When ordered Zr0.2Ti0.8N (space group Immm) is calculated with MACE-MPA-0 (machine-learned potential), the K0 is 246 GPa.
We ran optB88-vdW on a free-standing 2D crystal of 3R-Nb2CS2 (thickness of 3 layers) and found that its DOS within ~0.2 eV of EF is 0.327 states/eV per atom.
When the (001) facet of fcc Co (8.7 Å thick film) is calculated with DFT (PBEsol), the vacuum work function is 4.80 eV. In experiments on Co (fcc, Fm-3m), the work function is 5 eV.
We ran BLYP on ordered Na0.25Li0.75Cl (space group Pm-3m) and found that its average ε∞ is 2.794, its static refractive index n(0) averaged over directions is 1.671 and its double refraction (ne − no) is 0.000.
When Cu1 Pt1 (space group P-6m2) is calculated with optB88-vdW (remark: doubtful), the DOS within ~0.2 eV of EF is 0.428 states/eV per atom.
We ran DFT (PBE) on the (100) facet of Ag1 Cu1 In4 (space group I422) (10.2 Å thick film) (remark: doubtful) and found that its DOS within ~0.2 eV of EF is 0.483 states/eV per atom.
We ran DFT (PBE) on the (110) facet of C1 N1 V2 (space group P4/mmm) (4.1 Å thick film) and found that its surface energy σ is 1.18 J/m^2.
We ran PBE+D3 on Cd4 O8 Si1 Sn1 (space group P2/m) and found that its electron band mass is 0.15 m0.
We ran CHGNet 0.3.0 (machine-learned potential) on ThCr2Si2-type BaCo2As2 (space group I4/mmm) and found that its cell volume per atom is 19.9 Å³ per atom.
When Al12P9Sb2As (space group Cm) is calculated with r2SCAN meta-GGA, the mean interatomic distance between arsenic and its 4 nearest neighbouring atoms is 2.419 Å and the mean interatomic distance between antimony and its 4 nearest neighbouring atoms is 2.581 Å.
When the (001) facet of N3 Sc2 Y1 (space group Cmcm) (11.7 Å thick film) is calculated with r2SCAN+D3(BJ)-ATM, the ionisation energy is 3.38 eV.
When Br substituting for S (site 3 of 6) in HgZnS2 (space group Cm) (1 in 18) is calculated with r2SCAN meta-GGA, the length of lattice vector a is 14.97 Å, the lattice constant b is 3.993 Å, the c-axis length is 9.735 Å, the ⟨d⟩ from the doped site to its 4 NNs is 2.879 Å and the change in average atomic volume is 3.181 %.
When the (11-20) surface of InGaP2 (space group P3m1) (4.0 Å film) is calculated with DFT (PBEsol), the electron affinity (EA) is 3.83 eV.
We ran DFT (PBEsol) on the (110) facet of Al1 Nb1 Ni2 (space group Fm-3m) (6.3 Å thick film) and found that its calculated VBM–CBM gap is 0.00 eV. Experimentally, bulk Al1 Nb1 Ni2 (Heusler, Fm-3m) has a band gap of 0 eV (a metal, no gap).
We ran PBE0 on ordered In0.5Ga0.5S (space group P-6m2) and found that its calculated widest DOS gap near the Fermi level EF is 2.581 eV and its calculated electronic gap between occupied and empty levels is 2.581 eV.
When the (001) facet of trirutile Li2TiF6 (13.6 Å thick film) is calculated with r2SCAN meta-GGA, the ionisation energy is 8.80 eV.
When a neutral silver antisite on the sodium site (Ag_Na) in Ag2 Li1 Na1 O2 (space group C2/c) (24-atom supercell, referenced to the pure elements) is calculated with DFT (PBE), the formation energy is 1.69 eV.
We ran PET-MAD-S 1.6 (machine-learned potential) on ordered HgS0.5Se0.5 (space group P63mc) and found that its K0 is 50 GPa.
We ran SevenNet-l3i5 (machine-learned potential) on PtNi3Al4 (space group P4/mmm) and found that its cell volume per atom is 12.7 Å³ per atom.
We ran SCC-DFTB (tight binding) on the (0001) facet of 4H-Ag (space group P63/mmc) (11.9 Å thick film) and found that its DOS within ~0.2 eV of EF is 0.352 states/eV per atom.
When ordered In0.25Ga0.75Se (space group Cm) is calculated with HSE06@PBE, the calculated lowest direct band-gap energy E_dir is 1.409 eV.
When a neutral platinum antisite on the silicon site (Pt_Si) in Ge1 Pd2 Pt2 Si1 (space group Pmmm) (24-atom supercell, referenced to the pure elements) is calculated with PET-OMat-S (machine-learned potential), the formation energy is 2.86 eV.
We ran PBE0@PBE on the (110) facet of β-GaN (7.9 Å thick film) and found that its calculated lowest direct band-gap energy E_dir is 3.534 eV. Measurements on bulk GaN (zincblende, F-43m) find a band gap of 3.23 eV (298 K).
When the (10-11) facet of corundum-type In2O3 (space group R-3c) (9.1 Å thick film) is calculated with DFT (PBEsol), the average nearest-neighbor distance is 2.066 Å, the height difference between the highest and lowest nuclei in the film is 8.719 Å and the minimum interatomic distance is 1.987 Å.